Computed values

Within DFT (PBEsol), IrY$_{6}$O$_{12}$ (space group R$\bar{3}$, #148) (+4.5% [0001] uniaxial strain) is found to have a largest spin moment on one atom of 1.553 μB, an energy relative to the unstrained cell of 13.99 meV/atom and a uniaxial stress, positive in tension of 7.187 GPa.
GaNiLa$_{2}$O$_{6}$ (space group C2/m, #12) (ferromagnetic (001) planes stacked antiferromagnetically) was studied in DFT (r2SCAN), where its largest spin moment on one atom equals 0.888 μB and its energy relative to the ferromagnetic start equals 7.79 meV per Ni atom.
Within DD-RSH-CAM, Gd$_{2}$CN$_{2}$O$_{2}$ (space group P$\bar{3}$m1, #164) (under biaxial strain of +1.5% in the (0001) plane, other dimensions fixed) is found to have a largest spin moment on one atom of 6.988 μB.
Within DFT (r2SCAN), SnAgMn$_{2}$Te$_{4}$ (space group I$\bar{4}$2m, #121) (keeping the Mn$_{2}$AgSnSe$_{4}$ lattice) is found to have a largest spin moment on one atom of 3.927 μB.
Within GAM, VBaF$_{6}$ (space group R$\bar{3}$, #148) (remark: doubtful) is found to have a largest spin moment on one atom of 1.049 μB.
Within DFT (PBEsol), MnHgBr2 (space group C2/m) is found to have a largest spin moment on one atom of 4.241 μB.
Within DFT (r2SCAN), Fe$_{5}$TiLi$_{6}$O$_{12}$ (space group C2, #5) is found to have a largest spin moment on one atom of 4.090 μB.
WFeO$_{4}$Cl (space group Pmmn, #59) (udud magnetic order) was studied in hybrid DFT (HSE06), where its largest spin moment on one atom equals 4.189 μB and its energy relative to the parallel start equals -3.368 meV per Fe atom.